First-principles data

[rev-vdW-DF2//r²SCAN+rVV10] clean (110) facet of W, reaction WF6 → WF5* + F*, lateral cell area: 1.13 nm² (remark: r2SCAN+rVV10 missed its lab check on barriers; a lower, reacted state exists): activation energy from the adsorbed state = 0.08 eV